* Ti4InC3 in P6_3/mmc: r²SCAN ω_p 2.96 eV, root-mean-square Fermi velocity 4.00 ×10⁵ m/s, ρλ 23.0 ×10⁻¹⁶ Ω m², minimum plasma frequency 1.75 eV, largest intraband plasma frequency 3.41 eV, ρλ product along the best axis 17.7 ×10⁻¹⁶ Ω m²
* Ba4Ge2Bi5 in P2/m: r2SCAN+rVV10 ω_p 3.23 eV, root-mean-square Fermi velocity 5.72 ×10⁵ m/s, ρλ 28.8 ×10⁻¹⁶ Ω m², minimum plasma frequency 2.29 eV, largest intraband plasma frequency 4.02 eV, ρλ product along the best axis 21.7 ×10⁻¹⁶ Ω m²
* Hf6Co5Ni in Immm: r²SCAN ω_p 3.64 eV, root-mean-square Fermi velocity 3.95 ×10⁵ m/s, ρλ 16.0 ×10⁻¹⁶ Ω m², minimum plasma frequency 3.31 eV, largest intraband plasma frequency 4.03 eV, ρλ product along the best axis 13.0 ×10⁻¹⁶ Ω m²
* CaNi4Ga in Cmmm: r²SCAN ω_p 4.29 eV, root-mean-square Fermi velocity 3.85 ×10⁵ m/s, ρλ 10.8 ×10⁻¹⁶ Ω m², minimum plasma frequency 3.82 eV, largest intraband plasma frequency 4.65 eV, ρλ product along the best axis 8.97 ×10⁻¹⁶ Ω m²
* Sr4Mg3Ir2 in C2/m: r²SCAN ω_p 2.56 eV, root-mean-square Fermi velocity 3.70 ×10⁵ m/s, ρλ 29.9 ×10⁻¹⁶ Ω m², minimum plasma frequency 2.22 eV, largest intraband plasma frequency 2.78 eV, ρλ product along the best axis 24.8 ×10⁻¹⁶ Ω m²
* Ag2SiTe3 in Imm2: r2SCAN+rVV10 ω_p 0.99 eV, root-mean-square Fermi velocity 3.14 ×10⁵ m/s, ρλ 173 ×10⁻¹⁶ Ω m², minimum plasma frequency 0.60 eV, largest intraband plasma frequency 1.45 eV, ρλ product along the best axis 89.1 ×10⁻¹⁶ Ω m²
* Fe6CoRh5 in Immm: r²SCAN ω_p 5.04 eV, root-mean-square Fermi velocity 4.01 ×10⁵ m/s, ρλ 11.3 ×10⁻¹⁶ Ω m², minimum plasma frequency 4.91 eV, largest intraband plasma frequency 5.19 eV, ρλ product along the best axis 10.0 ×10⁻¹⁶ Ω m²
* Cr3Ni12Cu in P4/mmm: r²SCAN ω_p 3.31 eV, root-mean-square Fermi velocity 2.15 ×10⁵ m/s, ρλ 12.0 ×10⁻¹⁶ Ω m², minimum plasma frequency 1.78 eV, largest intraband plasma frequency 3.85 eV, ρλ product along the best axis 9.28 ×10⁻¹⁶ Ω m²
* Y4PS3 in I4/mmm: r²SCAN ω_p 5.36 eV, root-mean-square Fermi velocity 7.91 ×10⁵ m/s, ρλ 14.4 ×10⁻¹⁶ Ω m², minimum plasma frequency 3.97 eV, largest intraband plasma frequency 5.93 eV, ρλ product along the best axis 12.1 ×10⁻¹⁶ Ω m²
* Ag2SbBr6 in Pnnm: r2SCAN+rVV10 ω_p 1.07 eV, root-mean-square Fermi velocity 1.20 ×10⁵ m/s, ρλ 54.8 ×10⁻¹⁶ Ω m², minimum plasma frequency 0.87 eV, largest intraband plasma frequency 1.16 eV, ρλ product along the best axis 45.3 ×10⁻¹⁶ Ω m²
* MgIr2Al2 in P4/mbm: r²SCAN ω_p 5.19 eV, root-mean-square Fermi velocity 7.97 ×10⁵ m/s, ρλ 15.2 ×10⁻¹⁶ Ω m², minimum plasma frequency 4.72 eV, largest intraband plasma frequency 5.41 eV, ρλ product along the best axis 15.1 ×10⁻¹⁶ Ω m²
* Mg3Ag2Zn3 in Pmmm: r²SCAN ω_p 7.51 eV, root-mean-square Fermi velocity 12.3 ×10⁵ m/s, ρλ 11.1 ×10⁻¹⁶ Ω m², minimum plasma frequency 6.97 eV, largest intraband plasma frequency 7.98 eV, ρλ product along the best axis 10.1 ×10⁻¹⁶ Ω m²
* Ta3WMn2 in P4/mmm: r²SCAN ω_p 4.93 eV, root-mean-square Fermi velocity 4.37 ×10⁵ m/s, ρλ 10.8 ×10⁻¹⁶ Ω m², minimum plasma frequency 4.19 eV, largest intraband plasma frequency 5.26 eV, ρλ product along the best axis 9.59 ×10⁻¹⁶ Ω m²
* BaLaPd2In4 in Amm2: r²SCAN ω_p 3.31 eV, root-mean-square Fermi velocity 4.33 ×10⁵ m/s, ρλ 20.9 ×10⁻¹⁶ Ω m², minimum plasma frequency 3.08 eV, largest intraband plasma frequency 3.53 eV, ρλ product along the best axis 17.9 ×10⁻¹⁶ Ω m²
* ScTi2Pd9 in P4/mmm: r²SCAN ω_p 3.26 eV, root-mean-square Fermi velocity 6.39 ×10⁵ m/s, ρλ 31.2 ×10⁻¹⁶ Ω m², minimum plasma frequency 3.13 eV, largest intraband plasma frequency 3.32 eV, ρλ product along the best axis 30.5 ×10⁻¹⁶ Ω m²
* TaPd4Pt4 in I4/mmm: r²SCAN ω_p 5.21 eV, root-mean-square Fermi velocity 4.08 ×10⁵ m/s, ρλ 8.96 ×10⁻¹⁶ Ω m², minimum plasma frequency 4.74 eV, largest intraband plasma frequency 5.43 eV, ρλ product along the best axis 8.55 ×10⁻¹⁶ Ω m²
* BiZr4Te3 in Pmmn: r2SCAN+rVV10 ω_p 2.33 eV, root-mean-square Fermi velocity 2.85 ×10⁵ m/s, ρλ 31.6 ×10⁻¹⁶ Ω m², minimum plasma frequency 2.01 eV, largest intraband plasma frequency 2.57 eV, ρλ product along the best axis 25.3 ×10⁻¹⁶ Ω m²
* Y4SiCSb in Cmcm: r²SCAN ω_p 2.39 eV, root-mean-square Fermi velocity 3.15 ×10⁵ m/s, ρλ 29.2 ×10⁻¹⁶ Ω m², minimum plasma frequency 2.29 eV, largest intraband plasma frequency 2.47 eV, ρλ product along the best axis 27.9 ×10⁻¹⁶ Ω m²
* Sr2MgIr in R3m: r2SCAN+rVV10 ω_p 3.64 eV, root-mean-square Fermi velocity 5.30 ×10⁵ m/s, ρλ 20.4 ×10⁻¹⁶ Ω m², minimum plasma frequency 3.55 eV, largest intraband plasma frequency 3.81 eV, ρλ product along the best axis 18.2 ×10⁻¹⁶ Ω m²
* VPd5Pt4 in C2/m: r²SCAN ω_p 3.91 eV, root-mean-square Fermi velocity 3.13 ×10⁵ m/s, ρλ 11.6 ×10⁻¹⁶ Ω m², minimum plasma frequency 2.67 eV, largest intraband plasma frequency 5.12 eV, ρλ product along the best axis 7.65 ×10⁻¹⁶ Ω m²
* Ba3Ir2Si4 in C2/m: r²SCAN ω_p 2.69 eV, root-mean-square Fermi velocity 3.11 ×10⁵ m/s, ρλ 23.1 ×10⁻¹⁶ Ω m², minimum plasma frequency 1.67 eV, largest intraband plasma frequency 3.42 eV, ρλ product along the best axis 15.7 ×10⁻¹⁶ Ω m²
* Zr3IrCu2Al3 in P-62m: r²SCAN ω_p 2.93 eV, root-mean-square Fermi velocity 2.74 ×10⁵ m/s, ρλ 17.4 ×10⁻¹⁶ Ω m², minimum plasma frequency 2.50 eV, largest intraband plasma frequency 3.64 eV, ρλ product along the best axis 12.6 ×10⁻¹⁶ Ω m²
* Rh4SnAs3 in Pm: r²SCAN ω_p 2.77 eV, root-mean-square Fermi velocity 3.30 ×10⁵ m/s, ρλ 24.9 ×10⁻¹⁶ Ω m², minimum plasma frequency 2.15 eV, largest intraband plasma frequency 3.26 eV, ρλ product along the best axis 20.0 ×10⁻¹⁶ Ω m²
* MgRh2In in P4/mmm: r²SCAN ω_p 5.53 eV, root-mean-square Fermi velocity 7.36 ×10⁵ m/s, ρλ 12.6 ×10⁻¹⁶ Ω m², minimum plasma frequency 5.51 eV, largest intraband plasma frequency 5.57 eV, ρλ product along the best axis 12.5 ×10⁻¹⁶ Ω m²
* Ti2CBi in R-3m: r²SCAN ω_p 5.26 eV, root-mean-square Fermi velocity 5.07 ×10⁵ m/s, ρλ 10.1 ×10⁻¹⁶ Ω m², minimum plasma frequency 3.05 eV, largest intraband plasma frequency 6.07 eV, ρλ product along the best axis 7.85 ×10⁻¹⁶ Ω m²
* NiPt3Ge4 in Pm: r²SCAN ω_p 4.24 eV, root-mean-square Fermi velocity 6.16 ×10⁵ m/s, ρλ 18.3 ×10⁻¹⁶ Ω m², minimum plasma frequency 3.71 eV, largest intraband plasma frequency 4.65 eV, ρλ product along the best axis 15.8 ×10⁻¹⁶ Ω m²
* Ba2Cu4SnGe3 in P-4m2: r²SCAN ω_p 4.78 eV, root-mean-square Fermi velocity 6.40 ×10⁵ m/s, ρλ 14.2 ×10⁻¹⁶ Ω m², minimum plasma frequency 3.61 eV, largest intraband plasma frequency 5.27 eV, ρλ product along the best axis 11.7 ×10⁻¹⁶ Ω m²
* LaPtAu11 in C2/m: r²SCAN ω_p 4.38 eV, root-mean-square Fermi velocity 7.01 ×10⁵ m/s, ρλ 19.2 ×10⁻¹⁶ Ω m², minimum plasma frequency 3.18 eV, largest intraband plasma frequency 4.91 eV, ρλ product along the best axis 15.6 ×10⁻¹⁶ Ω m²
* Ca3Ir2Ga3 in Pnma: r²SCAN ω_p 1.84 eV, root-mean-square Fermi velocity 2.48 ×10⁵ m/s, ρλ 39.1 ×10⁻¹⁶ Ω m², minimum plasma frequency 1.21 eV, largest intraband plasma frequency 2.12 eV, ρλ product along the best axis 30.2 ×10⁻¹⁶ Ω m²
* Zr2Te in C2/m: r2SCAN+rVV10 ω_p 2.01 eV, root-mean-square Fermi velocity 2.64 ×10⁵ m/s, ρλ 34.0 ×10⁻¹⁶ Ω m², minimum plasma frequency 1.39 eV, largest intraband plasma frequency 2.68 eV, ρλ product along the best axis 20.7 ×10⁻¹⁶ Ω m²
* Y2GaTe in Cmcm: r2SCAN+rVV10 ω_p 2.70 eV, root-mean-square Fermi velocity 3.51 ×10⁵ m/s, ρλ 25.8 ×10⁻¹⁶ Ω m², minimum plasma frequency 2.28 eV, largest intraband plasma frequency 3.37 eV, ρλ product along the best axis 17.3 ×10⁻¹⁶ Ω m²
* ScZr2Zn in Immm: r²SCAN ω_p 3.65 eV, root-mean-square Fermi velocity 3.47 ×10⁵ m/s, ρλ 14.1 ×10⁻¹⁶ Ω m², minimum plasma frequency 2.97 eV, largest intraband plasma frequency 4.33 eV, ρλ product along the best axis 10.4 ×10⁻¹⁶ Ω m²